[PBEsol] Nb5B6 [Cmmm], r2SCAN structure, axes a < c < b: v_F (Fermi-surface average) = 6.20 ×10⁵ m/s
[PBEsol] AlMo3 [Pm-3n], jump of one host Mo atom into a neighboring Mo vacancy, 3.03 Å jump with fractional vector -0.25, 0.5, -0.25 (remark: not checked against measurements): activation barrier for the jump = 3.47 eV
[r²SCAN] single In atom inserted into an amorphous SiN:H network with 20 at.% H, charge +1, Fermi level at mid-gap, mean over cells' lowest sites (remark: not checked against measurements; the glass is a bond-switching model; the guest binds to a flaw of the glass in some cells): E_sol (ref. bulk In) = 1.36 eV, solution energy relative to a free In atom = -1.04 eV
[transition-state theory on r²SCAN+rVV10] amorphous HfO2 with 6.7×10¹⁴ OH/cm², tetrakis(dimethylamido)hafnium adsorbed on a full inhibitor layer of trichloro(propyl)silane (bound by Si(nPr)Cl3 + H* → SiC3H7Cl2* + HCl; 2.5 per nm²), 1.19 nm² cell (remark: not checked against measurements; one patch of a glass that a learned potential made; with estimated vibrations): k_B T² d ln k_des/dT for molecular desorption at 250 °C = 0.79 eV, log10(A_des / s⁻¹) for molecular desorption at 250 °C = 19.1, log10 of the rate constant for non-dissociative desorption in s⁻¹ at 150 °C = 9.7, log10 of the rate constant for non-dissociative desorption in s⁻¹ at 250 °C = 11.5, log10 of the rate constant for non-dissociative desorption in s⁻¹ at 350 °C = 12.7
[PBEsol on HSE06 geometries] IGZO [P2/m], selenium atom occupying an oxygen lattice site, Ga and Zn ordered in rows, charge +3, spin 1/2, on the O site with 1 Ga and 3 In at a mean 2.15 Å, about C1 symmetry, nucleus: Ga with 4 O at 1.81 to 1.93 Å and 1 Se at 2.63 Å, 2.63 Å from the atom with the most spin (remark: this charge is never the stable one; the sign means little, as η is near 1): e²qQ/h for ⁶⁹Ga = 29.8 MHz
[harmonic transition-state theory on RPBE//rev-vdW-DF2] *AlH(N(CH3)3) → *Al(N(CH3)3) + *H step on rhodium (111): log10 of the reverse reaction rate per site in s⁻¹ at unit coverages and 300 °C = 12.4
[a mean-field microkinetic model on r²SCAN+rVV10//rev-vdW-DF2 (worse than guessing on published processes)] thermal Ir ALD on Ir(111) (Ir(Me-amd)(CO)2 + NH3), doses: 10 Pa for 2 s then 100 Pa for 10 s, with 5 s purges, Me-amd: N,N'-dimethylacetamidinate (remark: this model missed its lab check; the model has no sink for the precursor's carbon, so any that stays limits growth; no sign that the precursor is stable; near this end, growth that counts as self-limited may still rise with the dose): T_max of the ALD window (temperature scan from 50 to 400 °C) = 325 °C
[r²SCAN] Si3N4 [P63/m], β-Si3N4-type structure, in shear on (01-10) along [0001], other stresses relaxed: Cauchy shear stress τ under 1.4% shear deformation = 1.54 GPa, Cauchy shear stress τ under 3.5% shear deformation = 3.84 GPa, Cauchy shear stress τ under 7% shear deformation = 7.58 GPa, Cauchy shear stress τ under 10.5% shear deformation = 11.2 GPa, Cauchy shear stress τ under 14% shear deformation = 14.5 GPa, Cauchy shear stress τ under 17.5% shear deformation = 17.7 GPa
[r²SCAN] amorphous Al-Sn-Zn oxide (Al:Sn:Zn = 1:2:4) (remark: a learned potential made the glass; not checked against measurements): percentage of 2-coordinated O = 1 %, percentage of 3-coordinated O = 51 %, percentage of 4-coordinated O = 47 %, percentage of 5-coordinated O = 1 %
[scalar-relativistic CCSD(T)] pair of neutral P and Lu atoms in vacuum, lowest electronic state found, spin-unrestricted (remark: unlike r2SCAN's): net number of unpaired spins at a separation of 0.45 Å = 0.00, net number of unpaired spins at a separation of 1.1 Å = 0.00, net number of unpaired spins at a separation of 1.2 Å = 0.00
[r²SCAN] layered hexagonal phase of GaN with a lanthanum cation fraction of 16.7%, constrained to stay flat, clamped to the wurtzite phase's (0001) plane at +2% biaxial strain, one quasi-random Ga40La8N48 cell (remark: not checked against measurements): energy difference from the wurtzite film, E − E_film(wurtzite) = 386.0 meV per formula unit
[r²SCAN+rVV10] (21-30)-plane 180° domain wall of wz-Al0.500Ga0.500N, an IDB* with a kink every 2½ cells, whose step moves those kinks, one random arrangement of 216 sites: l_av(Al), domain interior = 1.892 Å, l_av(Ga), domain interior = 1.943 Å, mean Al bond length at the domain wall = 1.887 Å, mean Ga bond length at the domain wall = 1.935 Å
[ωB97M-V//ωB97X-D3(BJ)] loss of H⁻ from gaseous RuH2(PF3)2⁻ to give RuH(PF3)2 (remark: not checked against measurements): D(0 K) = 4.23 eV
[r²SCAN] palladium [Fm-3m], C trapped at a vacancy, C next to 5 Pd (remark: run without spin, though r2SCAN would give the crystal moments): q_Bader(C) = -0.29 e, V_Bader(C) = 7.9 Å³
[r²SCAN+rVV10] a single Ti adatom on TiN(111), with a full layer of F in the places of the next N, including any reaction with the surface (remark: this method missed its lab check; it reacts with the surface, and a lower structure may well be missing; an idealized termination): E_bind vs. free atom (> 0 if bound) = 2.52 eV
[LDA] Ruddlesden–Popper (RP) compound Ca3Hf2O7, (001) film at 0% biaxial strain, space group Cmc21, the ideal Ruddlesden-Popper cell's axes a ≤ b (remark: the same calculation in PBEsol on the r2SCAN+rVV10 structure missed its lab check): high-frequency dielectric constant along a = 4.26, b-axis optical permittivity = 4.26, clamped-ion dielectric constant in the c direction = 4.17
[optB88-vdW//rev-vdW-DF2] zirconium dodecaboride [Fm-3m] (remark: not checked against measurements): formation energy per atom = -0.23 eV per atom
[harmonic transition-state theory on rev-vdW-DF2] CCCHCCF_ads → CCCHCC_ads + F_ads on aluminum-terminated theta-phase CuAl2(001) (remark: this method missed its lab check on barriers): log10 k_fwd (s⁻¹) at 200 °C = 9.0, log10 k_fwd (s⁻¹) at 300 °C = 9.6, log10 k_fwd (s⁻¹) at 400 °C = 10.1, log10 of the reverse reaction rate per site in s⁻¹ at unit coverages and 300 °C = -3.8
[scalar-relativistic MP2] pair of neutral Fe and Cs atoms in vacuum, lowest electronic state found, head-on collision, by centre-of-mass energy (remark: not checked against measurements; far from CCSD(T), as second order isn't enough): closest-approach distance at 10 eV = 1.574 Å, closest-approach distance at 30 eV = 1.359 Å
[r²SCAN] amorphous In-Ga-Zn oxide (In:Ga:Zn = 1:1:2), Zn atom (with a share of the trapped electrons; neighbours O at 1.96, 1.99 and 2.48 Å; nearest metal Zn at 2.40 Å; 1.63 Å from the defect) at an O vacancy (charge 0; the missing O was bonded to 1 In, 1 Ga and 2 Zn; nearest metals Zn at 1.6 Å, Zn at 1.7 Å, In at 2.1 Å, Ga at 2.9 Å and Ga at 3.7 Å) (remark: such values missed their lab check; a learned potential made the glass; includes a lasting rearrangement of the glass): ⁶⁷Zn NQCC (C_Q) = 36.8 MHz, electric field gradient asymmetry parameter = 0.18
[rev-vdW-DF2] MoOCl4 + SiH3 → MoOCl3 + SiH3Cl reaction with all species adsorbed on Si-terminated Mo3Si(110) (remark: further bonds break past the saddle): d(Mo–Cl) at the transition state for the bond being cleaved = 2.83 Å, length of the forming Cl-Si bond in the transition state = 2.59 Å, magnitude of the imaginary frequency at the transition state in the rigid-slab approximation = 181 1/cm, net Bader charge of the adsorbate at the transition state = -1.70 e, ZPE difference between transition state and initial state = 0.00 eV
[rev-vdW-DF2//r²SCAN+rVV10] α-AlF3(01-12) at its sixfold site, ligand transfer F* + Si(CH3)4 → CH3* + SiF(CH3)3, which hands CH3 to a top Al atom (originally bonded to 6 F), 1.92 nm² cell (remark: not checked against measurements): initial-state adsorption energy E_ads (negative values indicate binding) = -0.74 eV, reaction energy to the adsorbed products, referenced to the separated reactants, excluding desorption = 0.38 eV, ΔE (separated reactants → separated products, most stable surface structure found) = 0.42 eV
[PBEsol (partly with r²SCAN force constants) + T-matrix and Boltzmann transport] cubic BAs [F-43m], N on As's site, neutral, 1e20 defects/cm³, 300 K, relaxation-time approximation (remark: the same calculation in r2SCAN missed its lab check): cut-off frequency below which phonon modes account for 50% of the lattice heat conduction = 3.4 THz, phonon mean free path ℓ at which the normalised accumulated κ is 50% = 390 nm
[RPBE on rescaled r²SCAN geometries] nickel monosilicide [Pnma], sulfur at an interstitial site, most stable site, S takes a site of Ni and pushes that atom out, S next to 2 Ni and 4 Si, host Ni displaced off the lattice sites, S taken from S2 gas (remark: not checked against measurements): solution energy without ZPE correction = 2.91 eV, heat of solution with the ZPE correction calculated in r2SCAN = 2.94 eV
[ωB97M-V/SMD//B3LYP-D4 with 12 explicit outer waters and a learned potential's vibrations] aqueous conversion of C5H2F6O2 (singlet, closed by a hydrogen bond from an acidic OH to another of its oxygens, protonated at carbonyl O) to C5H2F6O2 (singlet, protonated at C), ligand, in any protonation state: hexafluoroacetylacetonate (remark: not checked against measurements; unsure by about 10 kJ/mol): standard Gibbs free energy change at 25 °C = 5.0 kJ/mol
[ωB97M-V//ωB97X-D3(BJ)] gas-phase fragmentation of the rearranged MnOBr2⁺ cation to MnBr2⁺ and atomic oxygen (remark: not checked against measurements; unsure, as CCSD(T) disagrees; spin-contaminated): D(0 K) = 2.71 eV
[RPBE//rev-vdW-DF2] the reaction SiF2(CH3)2* → SiF(CH3)2* + F* on W(110) (remark: DFT didn't follow the whole path): transition-state energy referenced to the vapor-phase reactant = 0.81 eV
[r²SCAN molecular dynamics] adsorbate-free Cu(111), one impact of a neutral 5 eV H atom, incident along the normal, aimed at a point 0.1 Å from the highest Cu atom, on a line that passes 0.10 Å from Cu at the top and 1.36 Å from Cu 2.1 Å below the top, slab at 0 K, depths below the host's highest atom, negative above it (remark: the total energy wasn't well conserved; one trajectory, not a mean; leaves out the loss to the electrons, which may be larger): kinetic energy carried by the projectile 0.3 fs into the trajectory = 5.05 eV, kinetic energy carried by the projectile 2.2 fs into the trajectory = 6.03 eV, kinetic energy carried by the projectile 4 fs into the trajectory = 7.04 eV, kinetic energy carried by the projectile 6.2 fs into the trajectory = 0.23 eV, kinetic energy carried by the projectile 6.5 fs into the trajectory = 0.22 eV, kinetic energy carried by the projectile 8.5 fs into the trajectory = 6.72 eV
[ωB97M-V//ωB97X-D3(BJ)] PCl(SH)⁻ + Cl dissociation channel of isolated PCl2(SH)⁻ (remark: not checked against measurements): D(0 K) = 2.89 eV
[PBE0-D3(BJ)//ωB97X-D3(BJ)] O-loss channel forming NbCl2⁻ in DEA to gaseous NbOCl2 (remark: not checked against measurements; a ground state's spin is unsure): reaction threshold energy from thermochemistry at 0 K = 6.03 eV
[r²SCAN] bixbyite indium oxide, hydrogen at an interstitial site, charge +1 (remark: such values missed their lab check): oxygen 1s initial-state core-level shift (CLS) in binding energy with respect to the pristine crystal, for the one atom with the lower value among 2 inequivalent types 3.6 Å from the center of the defect = 0.39 eV, initial-state O 1s core-level shift (CLS, binding-energy scale) from pristine bulk for one atom in the shell 3.6 Å from the defect center, higher in value of the shell's 2 site classes = 0.65 eV, initial-state O 1s core-level shift (CLS) in binding energy vs. pristine bulk, mean over 2 atoms 3.8 Å from the defect centre = 0.57 eV
[LDA] cadmium-doped ZrO2 in the polar Pca2_1 phase, Cd on 3.12% of cation sites with compensating V_O on 1.56% of O sites, stress-free, one quasi-random Zr31CdO63 cell, uniform polarization reversal with oxygen crossing the cation planes, through Pbcm (remark: not checked against measurements): energy barrier for polarization reversal = 131.4 meV per formula unit, end-point energy difference of the switching path (final minus initial) at fixed dopant arrangement = 0.0 meV per formula unit, ½ΔP on switching, c-axis component = 64.7 μC cm⁻²